AuAsS (Pca21) by LDA => calculated energy band gap 0.32 eV
UIr2Ge2 (P4/nmm), (100) surface, 8.3 Å film by LDA (remark: not the ground state) => E_surf 1.58 J m⁻²
GaBiTeO6 (P312, no. 149) by r²SCAN => average volume per atom 12.8 Å3/atom
Mg8SiSn3 (Pm-3m, no. 221), (1 1 1) facet, film thickness 3.8 Å by HISS => calculated energy band gap 1.01 eV